HfMoCo4 [F-43m], neutral Co-on-Mo antisite, 24-atom cell; GGA-PBEsol; mean radial displacement of the defect's first coordination shell (positive outward): -0.014 Å; maximum host-atom displacement: 0.118 Å
ordered GaSe₀.₅S₀.₅ [P3m1, No. 156], two-dimensional structure, 2 monolayers; r²SCAN; calculated direct band gap: 2.279 eV
(100) CrFeAs surface [P4/nmm, No. 129], thickness t = 3.6 Å; GGA-PBEsol; surface energy γ: 1.81 J/m^2
ordered MoS₁.₇₅Se₀.₂₅ [P3m1, No. 156], bromine-on-sulfur substitution (site 5 of 7), Br doping level: 3.57%; PBE+D3(BJ) (remark: doubtful); net spin magnetic moment per cell: 0.191 μB; largest on-site spin moment: 0.048 μB
Fe₃Rh₃SiGe₂ [P6̄, No. 174]; GGA-PBEsol; magnetization M: 0.93 Bohr magnetons per atom
In₂GaP₂As [Cm, No. 8]; r²SCAN+D3(BJ) (remark: doubtful: it includes the strain energy of another functional's geometry); ΔEf: -0.38 eV atom⁻¹
(100) RuPb₂ surface [P4₂/mnm, No. 136], thickness t = 13.5 Å; GGA-PBEsol; surface energy γ: 1.04 J/m^2
La8O4Se7S [P1]; HSE; calculated band gap: 3.03 eV